| crystal | system | functional | remark | core-level Al 2p3/2 binding-energy shift (relative to the substrate's own line) [eV] |
|---|---|---|---|---|
| bare α-Al2O3(0001) | surface Al atom (bonded to 3 O, and to N of the adsorbate; 0.6 Å above the adsorbate-free surface's top heavy atom) beside the adsorbed product of the step NH3 → NH2* + H* (NH3 dissociates at a bond to H), coverage 0.73 per nm² | HSE06 ΔSCF on r2SCAN+rVV10 geometries | the product may have lower forms | -0.56 |